Computed values

- SnP2S6, sheet, +2% biaxial strain in its plane: GGA-PBE valence band maximum below the vacuum level 6.45 eV
- molybdenum disulfide, sheet, uniaxial strain of +1% parallel to the shortest primitive vector: GGA-PBE valence band maximum below the vacuum level 5.90 eV